At the r2SCAN meta-GGA level, Sc<sub>2</sub>NiPt<sub>2</sub>Cu (space group Ibam, #72) shows a nearest-neighbour Ni–Pt distance of 2.56 Å, a nearest-neighbour Pt–Cu distance of 2.59 Å and a nearest-neighbour Sc–Pt distance of 2.73 Å.
At the r2SCAN meta-GGA level, Y<sub>8</sub>Ge<sub>3</sub>PSe<sub>4</sub> (space group R-3m, #166) shows a principal EFG component V<sub>zz</sub> at the Ge site of 0.71 ×10²¹ V/m², a Ge quadrupolar asymmetry parameter η<sub>Q</sub> of 0.32, an unsigned quadrupole coupling constant (QCC) of Ge of 3.39 MHz, a frequency of the uppermost Ge NQR line of 0.560 MHz, a principal EFG component V<sub>zz</sub> at the P site of 0.80 ×10²¹ V/m² and a P quadrupolar asymmetry parameter η<sub>Q</sub> of 0.00.
At the r2SCAN meta-GGA level, Ag<sub>5</sub>ScF<sub>8</sub> (space group I-4, #82) shows an energy above hull (E<sub>hull</sub>) of 16 meV per atom, a cohesive energy (E<sub>coh</sub>) of 3.85 eV atom⁻¹ and a density ρ of 6.77 g/cm3.
According to r2SCAN meta-GGA, Mn<sub>3</sub>Ni (space group P6<sub>3</sub>/mmc, #194) has a N(E<sub>F</sub>) of 0.43 per eV per atom.
At the r2SCAN+rVV10 level, Sr<sub>2</sub>Ca<sub>2</sub>BiSbO (space group I4mm, #107) shows a compression modulus of 49 GPa.
At the r2SCAN meta-GGA level, Sc<sub>2</sub>CoAgSn<sub>2</sub> (space group P3m1, #156) shows a single-crystal elastic constant C11 of 155 GPa, a single-crystal elastic constant C12 of 80.9 GPa, a single-crystal elastic constant C13 of 45.9 GPa, a single-crystal elastic constant C33 of 108 GPa, a single-crystal elastic constant C44 of 54.6 GPa and a single-crystal elastic constant C14 of 10.1 GPa.
At the r2SCAN meta-GGA level, Mg<sub>8</sub>Ag<sub>6</sub>In (space group R-3, #148) shows a PDOS(E<sub>F</sub>) of silver 4d orbitals per eV per atom of Ag of 0.028, a PDOS(E<sub>F</sub>) of indium 5s orbitals per eV per atom of In of 0.065 and a PDOS(E<sub>F</sub>) of indium 5p orbitals per eV per atom of In of 0.71.
At the r2SCAN meta-GGA level, CaRu<sub>4</sub>Sb<sub>12</sub> skutterudite (remark: metallic, and in good metals electrons carry most of the heat) shows a K/G of 2.16, a longitudinal speed of sound of 4.58 km s⁻¹, a transverse sound velocity of 2.45 km s⁻¹, a mean sound velocity v<sub>m</sub> of 2.74 km s⁻¹, a T<sub>Debye</sub> of 283 K and a minimum phonon thermal conductivity of 0.63 W/m-K.
At the r2SCAN+rVV10 level, C<sub>20</sub>H<sub>24</sub>N<sub>6</sub>NiO<sub>4</sub> (space group P-1, #2) shows a single-crystal elastic constant C44 of 4.9 GPa, a single-crystal elastic constant C55 of 10.9 GPa, a single-crystal elastic constant C66 of 6.1 GPa, a single-crystal elastic constant C14 of 1.0 GPa, a single-crystal elastic constant C15 of 1.4 GPa and a single-crystal elastic constant C16 of -1.3 GPa.
According to r2SCAN meta-GGA, Ta<sub>4</sub>Mn<sub>5</sub>Al (space group P4/mmm, #123) has a PDOS(E<sub>F</sub>) of tantalum 5d orbitals per eV per atom of Ta of 0.23, a PDOS(E<sub>F</sub>) of manganese 3d orbitals per eV per atom of Mn of 0.24 and a PDOS(E<sub>F</sub>) of aluminum 3p orbitals per eV per atom of Al of 0.17.
At the r2SCAN+rVV10 level, the 119Sn Mössbauer effect in Ba<sub>2</sub>SnGeN (space group P2<sub>1</sub>/m, #11) shows a Sn isomer shift δ (vs. CaSnO<sub>3</sub> or SnO<sub>2</sub>) of 2.12 mm/s, a quadrupole splitting ΔE<sub>Q</sub> of Sn of 1.60 mm/s, a principal EFG component V<sub>zz</sub> at the Sn site of -17.5 ×10²¹ V/m² and a Sn quadrupolar asymmetry parameter η<sub>Q</sub> of 0.81.
At the HSE06 hybrid DFT level, glaserite-type K<sub>3</sub>YbV<sub>2</sub>O<sub>8</sub> shows a theoretical minimum vertical gap between the valence and conduction bands of 4.83 eV.
According to HSE06 hybrid DFT, TlScGeSe<sub>3</sub> (space group P2<sub>1</sub>/m, #11) has a theoretical band gap E<sub>g</sub> of 1.36 eV.
According to r2SCAN meta-GGA, ZrCuGeP (space group P4/nmm) has a formation energy from the elements of -0.76 eV atom⁻¹.
At the r2SCAN meta-GGA level, Ba<sub>3</sub>MgIrO<sub>6</sub> (space group R-3c, #167) shows a saturation magnetic polarisation J<sub>s</sub> of 0.069 T.
At the r2SCAN meta-GGA level, K2NaRuF6 (space group P21/c) shows a volume of 14.6 Å^3/atom.